## Cu (copper) (Fm-3m), [010] step on the (100) surface, unreconstructed, one layer high, from the vicinal (701) surface with terraces 12.5 Å wide
DFT (PBEsol) results
remark: the same calculation in r2SCAN+rVV10 missed its lab check
step energy per repeat unit along the edge: 308 meV
E_step per unit length: 86.4 meV/Å

## InGaZnO4 (amorphous, quench rate = 3 K/ps), O atom (neighbours Zn at 1.98 Å (which has 4 O), In at 2.03 Å (4 O), In at 2.13 Å (6 O); 2.42 Å from the defect) at an O vacancy (charge +2; the missing O was bonded to 1 In, 1 Ga and 2 Zn; nearest metals Zn at 2.1 Å, Zn at 2.3 Å, In at 2.5 Å, Zn at 3.0 Å and Ga at 3.1 Å)
r2SCAN with half a core hole results
remark: such values missed their lab check; a learned potential made the glass; includes a lasting rearrangement of the glass
O K-edge absorption onset shift relative to the same atom without the defect: -0.48 eV
O K-edge XAS centroid shift vs. the same atom in the defect-free structure: -0.62 eV

## elementary step MoO2Cl2* + SiH3* → MoO2Cl* + SiH3Cl* on Si-terminated tetragonal MoSi2(112)
harmonic transition-state theory on rev-vdW-DF2 results
remark: this method missed its lab check on barriers; only an estimate, as no saddle converged
log10 of the forward rate coefficient in s⁻¹ per surface site at 200 °C, for unit coverages of the reactants: -21.1
log10 of the forward rate coefficient in s⁻¹ per surface site at 300 °C, for unit coverages of the reactants: -15.1
log10 of the forward rate coefficient in s⁻¹ per surface site at 400 °C, for unit coverages of the reactants: -10.8

## 4H-silver, r2SCAN structure
r2SCAN+SOC results
v_F (Fermi-surface average): 14.7 ×10⁵ m/s

## thermal ALD of Ru on Ru(0001) from Ru(tmm)(CO)3, then chd, doses: 10 Pa for 2 s then 100 Pa for 10 s, with 5 s purges, chd: 1,3-cyclohexadiene, tmm: trimethylenemethane
a mean-field microkinetic model on rev-vdW-DF2 (worse than guessing on published processes) results
remark: this model missed its lab check; the model has no sink for the precursor's carbon, so any that stays limits growth; no growth of Ru, with solid C favoured; that may be false, as this functional puts deposition too far uphill; not yet steady
net GPC (Ru, 100 °C): 0.0082 atoms/nm²

## iodine–tantalum neutral-atom pair in isolation, lowest electronic state found, relative to the separate atoms
scalar-relativistic LDA results
remark: not checked against measurements; lacks spin-orbit coupling, which matters here
interaction energy at a separation of 1.8 Å: 7.536 eV
interaction energy at a separation of 2 Å: 0.417 eV
interaction energy at a separation of 2.2 Å: -2.582 eV
interaction energy at a separation of 2.4 Å: -3.667 eV

## the fourth intermediate in the aqueous cleavage of the Si-N bond of Si(NH2)2(OH)-NHSiH3 (a cluster model of silicon nitride) by HF with HCl, 3 further explicit waters, etchant at 1 mol/L, its parts already together, associative path; at this point: adduct
ωB97M-V/SMD//B3LYP-D4 results
Wiberg index of the scissile Si–N bond to the leaving group: 0.46
intrinsic atomic orbital (IAO) charge on the Si center: 1.81 e
IAO charge q(N) of the leaving atom: -0.93 e
Wiberg bond index (WBI) for the new Si-F bond: 0.49

## Ni(iPr-dad)2 adsorbed on Ni/Si-terminated NiSi(111) precovered with 13.0 Si per nm², 1.54 nm² cell, iPr-dad: 1,4-diisopropyl-1,4-diazabutadiene
rev-vdW-DF2 results
remark: the search may have missed a lower arrangement of the layer
largest C-C bond length inside the adsorbate: 1.53 Å
longest intra-adsorbate Ni-N bond length: 1.92 Å
longest intra-adsorbate C-N bond length: 1.48 Å

## the reaction N2H4* → 2 NH2* on Mo(110) precovered with 6.2 Br per nm², 1.12 nm² cell
harmonic transition-state theory on rev-vdW-DF2 results
remark: this method missed its lab check on clean surfaces' barriers
decadic logarithm of the forward rate coefficient in s⁻¹ at 200 °C: 8.5
decadic logarithm of the forward rate coefficient in s⁻¹ at 300 °C: 9.3
decadic logarithm of the forward rate coefficient in s⁻¹ at 400 °C: 10.0
log10 of the site-normalized backward rate constant in s⁻¹ at unit coverages, 300 °C: -13.7

## polar orthorhombic (Pca21) ZrO2 with N on 1.56% of the anion sites and F on 1.56% of the anion sites, stress-free, Zr32O62NF cell, single domain, axis 1 the long one and 3 along the polarization as counted from fluorite
r2SCAN+rVV10 results
remark: not checked against measurements
piezoelectric coefficient d33: -2.2 pm/V
piezoelectric coefficient d31: -2.4 pm/V
piezoelectric coefficient d32: -3.1 pm/V
piezoelectric coefficient d15: -2.9 pm/V
piezoelectric coefficient d24: 8.0 pm/V
effective piezoelectric coefficient d33,f of a clamped film along c: -3.94 pm/V

## adsorbed CCC on the silicon-terminated (210) surface of TiSi (indexed with b < c < a)
rev-vdW-DF2 results
minimum bond length from adsorbed-species carbon to surface silicon: 1.97 Å
minimum bond length from adsorbed-species carbon to surface titanium: 2.12 Å
largest C-C bond length inside the adsorbate: 1.34 Å

## otherwise H-covered Ge(001)-2×1, reaction SiH2I2(g) → SiH2I* + I* (dissociative adsorption) at the two atoms of one dimer (bare Ge and bare Ge), 2.56 nm² cell
rev-vdW-DF2//r2SCAN+rVV10 results
remark: r2SCAN+rVV10 missed its lab check on barriers
transition-state energy relative to the adsorbed state: 0.21 eV
energy of the transition state above the separated reactants: -0.40 eV
activation energy for the back reaction: 1.41 eV
energetic span δE, max(E_j − E_i) with state j after state i: 0.21 eV

## monoclinic HfO2 (P21/c), F on O's site next to N on O's site, in its lowest form at each charge
HSE06 hybrid DFT results
remark: the pair may not be bound; its two charges lie on unlike sites or axes; not checked against measurements
(0/+3) level relative to the valence band maximum: 1.50 eV
pressure dependence of the (+3/0) level above E_V, d(E_T − E_V)/dP: -5 meV/GPa
pressure coefficient of E_C − ε(+3/0): 6 meV/GPa

## amorphous In-Ga-Zn oxide (In:Ga:Zn = 2:1:1), O atom (bonded to 2 In and 1 Ga; 3.22 Å from the defect) at an O vacancy (charge +2; the missing O was bonded to 1 In and 2 Ga; nearest metals In at 2.0 Å, Ga at 2.6 Å, Ga at 2.7 Å, Zn at 3.1 Å and Zn at 3.3 Å)
r2SCAN meta-GGA results
remark: not checked against measurements; a learned potential made the glass; without the cell's charged background, about 0.2 eV higher per unit of positive charge; with the core hole its sign may differ
initial-state O 1s binding energy relative to the average for oxygen in the defect-free film: 0.46 eV
initial-state chemical shift of the O 1s XPS binding energy from the same atom's defect-free value: 0.16 eV

## gaseous Si(CH2Ph)F3⁺, doublet, cation of: (benzyl)trifluorosilane
ωB97X-D3(BJ) results
central atom–ligand distance d(Si–C): 1.891 Å
central atom–ligand distance d(Si–F): 1.562 Å
smallest C–Si–F bond angle: 108 deg
maximum C-Si-F angle: 109 deg
θ_min(F–Si–F): 110 deg
maximum bond angle θ(F-Si-F): 111 deg

## ZrO2:(In,Nb) in the polar Pca2₁ phase, on 6.25% and 6.25% of cation sites respectively, stress-free, one quasi-random Zr28In2Nb2O64 cell, uniform polarization reversal with the polar and spacer layers swapping roles
DFT (PBEsol) results
remark: not checked against measurements
energy of the switched state referenced to the as-built state, dopants staying on the same sites: 1.5 meV per formula unit
½ΔP on switching, c-axis component: 54.3 μC cm⁻²

## coincidence interface of B20 CoSi(001) with Ti-terminated TiN(111), matched at 6:15 surface cells, rotated by 0°, TiN strained by 1.5% and -2.4%
r2SCAN+rVV10 results
remark: the same calculation in r2SCAN missed its lab check; an idealized interface; the interface was relaxed in a higher electronic state; its electronic or magnetic state is unsure
work of adhesion: 4.46 J/m^2

## methyl-functionalized amorphous SiO2 (model of SiOCH) with 2.8 Si-CH3/nm² and 1.4 OH/nm², reaction [CH2O3S]H* + RuO4 → [CH2O3S]ORuO2(OH)* at a full inhibitor layer of methanesulfonic acid (bound by MeSO3H + OH* → CH3SO3* + H2O; 0.7 per nm²), 1.45 nm² cell, gas at 10 Pa
transition-state theory on HSE06-D3(BJ)//r2SCAN+rVV10 results
remark: not checked against measurements; an unconfirmed saddle; one patch of a glass that a learned potential made; the slab may have a lower form; with estimated vibrations
base-10 logarithm of the unimolecular rate constant from the adsorbed state in s⁻¹ at 250 °C: -3.2

## rutile TiO2 supercell (8 formula units) containing 1 interstitial H plus 1 Al substituting for Ti, lowest arrangement found, (110) film at +2% biaxial strain, space group P1, the ideal rutile cell's axes a ≤ b, single domain at 0 K and fixed strain
DFT-LDA results
remark: the same calculation in r2SCAN+rVV10 missed its lab check; the cell is polar, so this may be a frozen ferroelectric's response; r2SCAN+rVV10 missed a lab check of how strain shifts anatase's soft mode; undoped rutile TiO2 comes out much too soft
induced out-of-plane polarisation at a field of 1 MV/cm, in the softer sense: 7.35 μC cm⁻²
ESD (1 MV/cm, field normal to film, softer sense): 3.66 J/cm³

## cleavage of the Si–Ge bond by aqueous OH⁻ in the SiH(GeH3)F-GeH3 cluster model of SiGe, 3 further explicit waters, etchant at 1 mol/L, associative path
LC-ωPBE-D3(BJ)/SMD//B3LYP-D4 results
remark: this method missed its lab check; the change with temperature is unreliable; rough, as its top isn't a saddle; ωB97M-V's barriers for Ge and SiGe are far above those from measured etch rates
common logarithm of the transition-state theory (TST) rate per bond per second in 1 molar etchant at 80 °C: 5.3

## reaction 1/2 Ru(s) + N2O(g) → 1/2 RuO2(s) + N2(g)
optB88-vdW//rev-vdW-DF2 results
remark: not checked against measurements
electronic reaction energy ΔE_r: -2.26 eV
Gibbs free energy change at 200 °C for gaseous reactants and products each at 1 bar: -2.21 eV
Gibbs free energy change at 300 °C for gaseous reactants and products each at 1 bar: -2.19 eV
Gibbs free energy change at 400 °C for gaseous reactants and products each at 1 bar: -2.17 eV

## Ge–H bond-breaking reaction of GeH2(SiH3)–H, a cluster model for SiGe, with OH⁻(aq), 3 further explicit waters, etchant at 1 mol/L, an alternative to the lowest path found, direct path with no adduct
DLPNO-CCSD(T)/CBS//B3LYP-D4 plus ωB97M-V/SMD solvation results
remark: this method missed its lab check; ωB97M-V's barriers for Ge and SiGe are far above those from measured etch rates
ΔG‡ at 25 °C (maximum rise in G from the reactants or any prior minimum): 147.6 kJ/mol

## TiN(111) with a complete O monolayer at the would-be N positions and 1/3 ML of H bound to O, Al atom (in C5H14AlO; bonded to O and 2 C, and to O of the surface) of reacted AlMe2(OiPr) (turned into C5H14AlO (with H from the slab, on O)), coverage 1.08 per nm²
r2SCAN ΔSCF on r2SCAN+rVV10 geometries results
remark: not checked against measurements; an idealized termination; other products may be lower; the hole is probably overscreened in this small cell
core-level Al 2p3/2 binding-energy shift (relative to Al bonded to O and 2 C in gaseous AlMe2(OiPr), after adding the adsorbate-free surface's work function): -1.87 eV
final-state (screening) part of the Al 2p3/2 shift (relative to Al bonded to O and 2 C in gaseous AlMe2(OiPr), after adding the adsorbate-free surface's work function): -1.67 eV

## clean Si(001)-2×1, reaction SbCl3(g) → SbCl2* + Cl* (dissociative adsorption; the two halves go to the two atoms of one dimer) at whichever two nearby dimer atoms give the lowest path (bare Si and bare Si), 2.36 nm² cell
HSE06-D3(BJ)//r2SCAN+rVV10 results
remark: not checked against measurements
E_ads of the unreacted molecule (negative = bound): -0.98 eV
energy of the product relative to the separated reactants: -3.40 eV

## a free-standing (001) film of 6 cation layers cut from tetragonal (P42/nmc) Hf0.5Zr0.5O2, indexed on a 3.6 × 3.6 × 5.2 Å cell, Hf and Zr in alternate planes, bare
HSE06 on r2SCAN+rVV10 geometries results
remark: this method missed its lab check; the k-mesh can miss a band edge
ionisation energy I from bulk E_v (mean of top and bottom faces): 8.94 eV

## vitreous Al2SiO5, reaction Si-O + H2O → Si-OH + H-O of one molecule with one Si-O bond, at one 1.6 Å bond picked as typical, with the attacked Si bonded to 4 O, and the leaving O to 2 Si at an angle of 137° to the bond
rev-vdW-DF2 on r2SCAN+rVV10 geometries results
remark: barely checked against measurements; a learned potential made the glass; other bonds change too; probably about 0.2 eV too low, to judge by coupled cluster on molecules; the search is unsure in glasses with a metal; includes the molecule's move from another atom, where it may react more easily; the attacked bond doesn't fully break; a higher saddle may lie on the way
reaction barrier measured from the molecule's most stable state beside the bond: 2.09 eV

## the gas-phase dissociation CoCl2(NH2) → CoCl(NH2) + Cl
r2SCAN-D4//ωB97X-D3(BJ) results
remark: not checked against measurements; an electronic state is unsure
bond dissociation energy at 0 K: 2.87 eV

## GaAs (gallium arsenide), Cu_Ga defect
r2SCAN with HSE06 band edges results
remark: spin-orbit coupling matters here, and is left out; less sure for a partly filled d or f shell; this method missed its lab check
(-1/0) level relative to the valence band maximum: 0.20 eV
(-1/0) level's depth below the conduction band minimum: 1.15 eV
(-2/-1) level relative to the valence band maximum: 0.56 eV
(-2/-1) level's depth below the conduction band minimum: 0.80 eV
experiment: GaAs (F-43m): defect level above the valence band 0.156 eV (for Cu, Cu-related acceptor), defect level above the valence band 0.44 eV (for Cu, substitutional, double acceptor, second acceptor level (Cu2-)), defect level above the valence band 0.15 eV (for Cu, double acceptor, first ionization); GaAs (zincblende, F-43m): defect level above the valence band 0.19 eV (for Cu, acceptor)

## gas-phase dissociation Ir(hfac)(C2H4) → Ir(C2H4) + hfac, hfac: hexafluoroacetylacetonato
r2SCAN-D4//ωB97X-D3(BJ) results
remark: not checked against measurements
bond dissociation energy at 0 K: 4.12 eV

## gaseous RhCl3, name: rhodium trichloride
binary-encounter-Bethe (BEB) theory on Hartree-Fock orbitals with an ωB97M-V threshold results
remark: not checked against measurements; Hartree-Fock's electronic state may differ from DFT's; a ground state's spin is unsure
Maxwellian electron-impact ionization rate coefficient at T_e = 2 eV: 2.7e-16 m³/s
Maxwellian electron-impact ionization rate coefficient at T_e = 3 eV: 2.5e-15 m³/s
Maxwellian electron-impact ionization rate coefficient at T_e = 5 eV: 1.7e-14 m³/s
Maxwellian electron-impact ionization rate coefficient at T_e = 10 eV: 9.4e-14 m³/s

## fragmentation of surface-bound SiI2N(C(CH3)(NCH3))(CH3) into SiI2 and N,N'-dimethylacetamidinate (Me-amd) adsorbates on MnP-type RhSi(011) with silicon termination (lattice constants b < a < c), Me-amd: N,N'-dimethylacetamidinate
harmonic transition-state theory on rev-vdW-DF2 results
remark: this method missed its lab check on barriers
decadic logarithm of the forward rate coefficient in s⁻¹ at 200 °C: 6.3
decadic logarithm of the forward rate coefficient in s⁻¹ at 300 °C: 7.4
decadic logarithm of the forward rate coefficient in s⁻¹ at 400 °C: 8.1
log10 of the site-normalized backward rate constant in s⁻¹ at unit coverages, 300 °C: 4.6

## non-crystalline Si3N4 with 4.3 surface NH2 and 4.3 surface NH per square nanometer, reaction [C5H7O2]* + Mo(NtBu)2(NMe2)2 → NMe2* + [C5H7O2]Mo(NtBu)2(NMe2) (Mo(NtBu)2(NMe2)2 = bis(tert-butylimido)bis(dimethylamido)molybdenum) at a full inhibitor layer of acetylacetone (enol) (bound by Hacac + NH2* → C5H7O2* + NH3; 3.4 per nm²), less one molecule per cell,, 1.16 nm² cell
ωB97M-V//r2SCAN+rVV10 results
remark: not checked against measurements; from a constrained structure, not a true saddle; its edge-sharing tetrahedra may be unusually reactive; one patch of a glass that a learned potential made; the slab has a lower form
saddle-point energy relative to the isolated reactants: 3.46 eV